Simulation summary

Q: What does PBEsol give for ZnMgSeTe (space group P3m1)?
A: The volume is 27.3 A^3/atom.

Task: estimate the MACE-MPA-0 (machine-learned potential) result for InGaN2 (space group P3m1) (-1.5% uniaxial strain along [1-100]).
Answer: volume 13.7 A^3/atom